Computed values

Formula; Space group; System; Theory; Remark; Result
amorphous HfO2 film surface with an areal OH density of 6.7/nm²; -; "tetrakis(dimethylamido)hafnium adsorbed on a full inhibitor layer of pivalic acid (bound by tBuCOOH + OH* → C5H9O2* + H2O; 3.3 per nm²), less one molecule per cell,, lateral cell area: 1.19 nm²"; transition-state theory on ωB97M-V//r2SCAN+rVV10; "not checked against measurements; one patch of a glass that a learned potential made; with estimated vibrations"; "Arrhenius activation energy of molecular desorption at 250 °C 1.07 eV; log10 of the first-order rate constant for molecular desorption in s⁻¹ at 150 °C 6.3; log10 of the first-order rate constant for molecular desorption in s⁻¹ at 250 °C 8.8; log10 of the first-order rate constant for molecular desorption in s⁻¹ at 350 °C 10.4"
monoclinic ZrO2(-111), hydroxylated (4.5 bridging OH per nm²); -; "reaction O-H* + Ru(tmm)(CO)3 → O-Ru(CO)3(tmm·H)* (Ru(tmm)(CO)3 = tricarbonyl(trimethylenemethane)ruthenium) at a full inhibitor layer of butanethiol (bound by BuSH + OH* → C4H9S* + H2O; 3.0 per nm²), less one molecule per cell,, 1.33 nm² slab cell, gas phase at 10 Pa"; transition-state theory on rev-vdW-DF2//r2SCAN+rVV10; "not checked against measurements; an unconfirmed saddle; with estimated vibrations"; log10 of the rate constant from the adsorbed state in s⁻¹ at 250 °C -1.1
methylated a-SiO2 slab modeling SiOCH, bearing 2.8 Si-CH3 groups and 1.4 OH groups per nm²; -; reaction O-H* + Hf(MeCp)2Me(OMe) → O-Hf(MeCp)2Me* + MeOH (Hf(MeCp)2Me(OMe) = methoxo(methyl)bis(methylcyclopentadienyl)hafnium), lateral cell area: 1.45 nm²; ωB97M-V//r2SCAN+rVV10; "r2SCAN+rVV10 missed its lab check on barriers; one patch of a glass that a learned potential made; the slab may have a lower form"; "transition-state energy relative to the adsorbed state 0.54 eV; TS energy relative to separated reactants -0.62 eV"
an isolated pair of neutral Mn and Os atoms; -; lowest electronic state found, relative to the separate atoms; scalar-relativistic PBE0; "not checked against measurements; lacks spin-orbit coupling, which matters here"; "interaction energy ΔE_int at 1.6 Å 3.657 eV; interaction energy ΔE_int at 1.8 Å 0.889 eV; interaction energy ΔE_int at 2 Å -0.637 eV"
aqueous half-reaction [Pd(OH)4(H2O)2] + 2 H⁺ + 2 e⁻ ⇌ [Pd(OH)2(H2O)2] + 2 H2O; -; -; PBE0-D3(BJ)/SMD//B3LYP-D4 with 12 explicit outer waters; the method's mean absolute error on like measurements is 0.19 V; E° vs SHE 1.53 V
MoO(CH2CHCH2)(a) → MoO(a) + CH2CHCH2(a) on the molybdenum (321) surface; -; -; rev-vdW-DF2; this method missed its lab check; ETS − EIS, with the adsorbed reactant as initial state 0.47 eV
Cl-covered Si(001)-2×1 with rebonded SB steps; -; reaction SiH3(g) + Cl* → SiH3Cl(g) (abstraction by a radical) at a surface Si atom that is rebonded to a step, 4.73 nm² slab cell; transition-state theory on RPBE//r2SCAN+rVV10; "r2SCAN+rVV10 missed its lab check on barriers; a barrierless path may exist"; "log10 of the number of barrier crossings per second per free site from the gas at 1 Torr, 800 °C 2.2; log10 of the number of barrier crossings per second per free site from the gas at 1 Torr, 1000 °C 2.3"
tetragonal CdPd; P4/mmm; monocrystalline with (001) top facet, current flow in the plane of that facet and normal to [100], zero surface specularity; r2SCAN + a Boltzmann size-effect model; "not checked against measurements; its bulk resistivity comes from a calculation that missed its lab check"; "resistivity at 295 K for a film thickness of 5 nm 28.0 uOhm cm; resistivity at 295 K for a film thickness of 10 nm 16.8 uOhm cm; resistivity at 295 K for a film thickness of 20 nm 10.6 uOhm cm"